First-principles data

Compound  Space group  System  Method  Cleavage energy Ecl [J m⁻²]
MnTi2Te6  No. 12  2D form, 1L  r²SCAN+rVV10  0.4
VMg2Br6  No. 12  2D form, 2 layers thick  r²SCAN+D3(BJ)  0.2